YPd2Ge2 (I4/mmm) by PBEsol -> computed VBM–CBM gap 0.00 eV